| formula | space group | system | functional | remark | isotropic ¹⁷⁷Hf hyperfine coupling a [MHz] | axial ¹⁷⁷Hf hyperfine coupling b (A∥ = a + 2b) [MHz] |
|---|---|---|---|---|---|---|
| monoclinic HfO2 | P21/c | interstitial Hf, charge -1, spin 1/2, about C1 symmetry, nucleus: Hf with 7 O at 2.03 to 2.27 Å, 5.09 Å from the atom with the most spin | HSE06 | hardly checked against measurements for such a metal; the orbital term is left out, and may be large; the isotropic part lacks core polarization | 11.1 | -0.32 |